Computed values

amorphous C59H41 (at.%, 1.718 g/cc)
functional: r2SCAN+rVV10
remark: a learned potential made the glass
harmonic c_V at 500 K: 1.70 kJ/(kg K)
harmonic c_V at 600 K: 1.94 kJ/(kg K)

amorphous 81.9HfO2·6.4Al2O3·11.7TiO2
functional: r2SCAN+rVV10
remark: a learned potential made the glass
harmonic c_V at 500 K: 0.367 kJ/(kg K)
harmonic c_V at 600 K: 0.380 kJ/(kg K)

amorphous Hf0.51La0.29Sc0.2O0.702N0.702
functional: r2SCAN+rVV10
remark: a learned potential made the glass
harmonic c_V at 100 K: 0.133 kJ/(kg K)
harmonic c_V at 150 K: 0.192 kJ/(kg K)
harmonic c_V at 200 K: 0.237 kJ/(kg K)
harmonic c_V at 250 K: 0.269 kJ/(kg K)
harmonic c_V at room temperature: 0.292 kJ/(kg K)
harmonic c_V at 400 K: 0.321 kJ/(kg K)

amorphous Si47C53 (2.406 g/cc)
functional: r2SCAN+rVV10
remark: a learned potential made the glass; the glass is under strong stress
harmonic c_V at 100 K: 0.183 kJ/(kg K)
harmonic c_V at 150 K: 0.364 kJ/(kg K)
harmonic c_V at 200 K: 0.531 kJ/(kg K)
harmonic c_V at 250 K: 0.671 kJ/(kg K)
harmonic c_V at room temperature: 0.783 kJ/(kg K)
harmonic c_V at 400 K: 0.939 kJ/(kg K)

amorphous W70N30
functional: r2SCAN meta-GGA
remark: a learned potential made the glass
harmonic c_V at 100 K: 0.0977 kJ/(kg K)
harmonic c_V at 150 K: 0.123 kJ/(kg K)
harmonic c_V at 200 K: 0.139 kJ/(kg K)
harmonic c_V at 250 K: 0.151 kJ/(kg K)
harmonic c_V at room temperature: 0.159 kJ/(kg K)
harmonic c_V at 400 K: 0.170 kJ/(kg K)

amorphous Si (2.378 g/cc)
functional: r2SCAN+rVV10
remark: a learned potential made the glass
harmonic c_V at 500 K: 0.817 kJ/(kg K)
harmonic c_V at 600 K: 0.838 kJ/(kg K)

amorphous Ga20As44Se36
functional: r2SCAN+rVV10
remark: a learned potential made the glass
harmonic c_V at 100 K: 0.221 kJ/(kg K)
harmonic c_V at 150 K: 0.270 kJ/(kg K)
harmonic c_V at 200 K: 0.294 kJ/(kg K)
harmonic c_V at 250 K: 0.306 kJ/(kg K)
harmonic c_V at room temperature: 0.313 kJ/(kg K)
harmonic c_V at 400 K: 0.321 kJ/(kg K)

amorphous Ni80Ta9Al5P6
functional: r2SCAN meta-GGA
remark: a learned potential made the glass; some cells are partly ordered
harmonic c_V at 500 K: 0.363 kJ/(kg K)
harmonic c_V at 600 K: 0.367 kJ/(kg K)

amorphous Al25Y15O60
functional: r2SCAN+rVV10
remark: a learned potential made the glass
harmonic c_V at 100 K: 0.209 kJ/(kg K)
harmonic c_V at 150 K: 0.337 kJ/(kg K)
harmonic c_V at 200 K: 0.443 kJ/(kg K)
harmonic c_V at 250 K: 0.526 kJ/(kg K)
harmonic c_V at room temperature: 0.589 kJ/(kg K)
harmonic c_V at 400 K: 0.674 kJ/(kg K)

amorphous Fe78Si13B9
functional: r2SCAN meta-GGA
remark: a learned potential made the glass
harmonic c_V at 100 K: 0.240 kJ/(kg K)
harmonic c_V at 150 K: 0.340 kJ/(kg K)
harmonic c_V at 200 K: 0.398 kJ/(kg K)
harmonic c_V at 250 K: 0.432 kJ/(kg K)
harmonic c_V at room temperature: 0.454 kJ/(kg K)
harmonic c_V at 400 K: 0.478 kJ/(kg K)

amorphous Sb20Se80
functional: r2SCAN+rVV10
remark: a learned potential made the glass
harmonic c_V at 500 K: 0.281 kJ/(kg K)
harmonic c_V at 600 K: 0.282 kJ/(kg K)

amorphous Fe41Co38P21
functional: r2SCAN meta-GGA
remark: a learned potential made the glass
harmonic c_V at 500 K: 0.464 kJ/(kg K)
harmonic c_V at 600 K: 0.470 kJ/(kg K)

amorphous Si42Al31B16Mg11 oxide
functional: r2SCAN+rVV10
remark: a learned potential made the glass
harmonic c_V at 100 K: 0.272 kJ/(kg K)
harmonic c_V at 150 K: 0.436 kJ/(kg K)
harmonic c_V at 200 K: 0.575 kJ/(kg K)
harmonic c_V at 250 K: 0.691 kJ/(kg K)
harmonic c_V at room temperature: 0.788 kJ/(kg K)
harmonic c_V at 400 K: 0.931 kJ/(kg K)

amorphous Si0.78La0.16B0.06O0.868N0.682
functional: r2SCAN+rVV10
remark: a learned potential made the glass
harmonic c_V at 500 K: 0.740 kJ/(kg K)
harmonic c_V at 600 K: 0.788 kJ/(kg K)

amorphous 46La2O3·23.4ZrO2·17.5HfO2·13.1TiO2
functional: r2SCAN+rVV10
remark: a learned potential made the glass
harmonic c_V at 500 K: 0.399 kJ/(kg K)
harmonic c_V at 600 K: 0.409 kJ/(kg K)

amorphous B25C48H27 (at.%, 2.213 g/cc)
functional: r2SCAN+rVV10
remark: a learned potential made the glass; the glass is under strong stress
harmonic c_V at 500 K: 1.64 kJ/(kg K)
harmonic c_V at 600 K: 1.86 kJ/(kg K)

amorphous 42.6Ta2O5·21.3Sc2O3·27.9HfO2·8.2SiO2
functional: r2SCAN+rVV10
remark: a learned potential made the glass
harmonic c_V at 500 K: 0.401 kJ/(kg K)
harmonic c_V at 600 K: 0.416 kJ/(kg K)

amorphous (In2O3)0.57(Ga2O3)0.299(ZnO)0.131
functional: r2SCAN+rVV10
remark: a learned potential made the glass
harmonic c_V at 500 K: 0.462 kJ/(kg K)
harmonic c_V at 600 K: 0.475 kJ/(kg K)

amorphous Ge50As14Te26Se10
functional: r2SCAN+rVV10
remark: a learned potential made the glass
harmonic c_V at 500 K: 0.279 kJ/(kg K)
harmonic c_V at 600 K: 0.281 kJ/(kg K)

amorphous Sb33Se67
functional: r2SCAN+rVV10
remark: a learned potential made the glass
harmonic c_V at 500 K: 0.264 kJ/(kg K)
harmonic c_V at 600 K: 0.265 kJ/(kg K)

amorphous (In2O3)0.405(Ga2O3)0.319(ZnO)0.276
functional: r2SCAN+rVV10
remark: a learned potential made the glass
harmonic c_V at 100 K: 0.187 kJ/(kg K)
harmonic c_V at 150 K: 0.270 kJ/(kg K)
harmonic c_V at 200 K: 0.334 kJ/(kg K)
harmonic c_V at 250 K: 0.381 kJ/(kg K)
harmonic c_V at room temperature: 0.415 kJ/(kg K)
harmonic c_V at 400 K: 0.458 kJ/(kg K)

amorphous Ge32Sb16Se31Te21
functional: r2SCAN+rVV10
remark: a learned potential made the glass
harmonic c_V at 500 K: 0.262 kJ/(kg K)
harmonic c_V at 600 K: 0.263 kJ/(kg K)

amorphous 37Ta2O5·34.2SiO2·28.8ZrO2
functional: r2SCAN+rVV10
remark: a learned potential made the glass
harmonic c_V at 500 K: 0.436 kJ/(kg K)
harmonic c_V at 600 K: 0.455 kJ/(kg K)

amorphous As29Sb35S36
functional: r2SCAN+rVV10
remark: a learned potential made the glass
harmonic c_V at 500 K: 0.321 kJ/(kg K)
harmonic c_V at 600 K: 0.323 kJ/(kg K)